Q: What does mBEEF give for YScVAsO8 [I-4m2, No. 119]?
A: The energy of mixing ΔE_mix (reference states: Y2VAsO8 and Sc2VAsO8, both in space group I-4m2) is 24.04 meV/atom.